HSE gives monoclinic K₂BiSbS₂Te₂ (space group Pm) (3/3 SL) a calculated band-gap energy of 1.40 eV.
r²SCAN gives monoclinic ordered BaZn₀.₅Hg₀.₅O₂ (space group P2₁/m) (2/2 SL) a calculated band-gap energy of 2.76 eV.
HSE predicts that monoclinic Co₈FeAg (space group P2/c) (2/2 SL) has a magnetization M of 1.84 μB per atom.
GFN1-xTB (tight binding) gives orthorhombic TiSeS (space group Imma) (1/1 SL) (remark: doubtful: it relaxed to a cell whose proportions differ from the given one's by over 8%) an average volume per atom of 19.5 A^3/atom.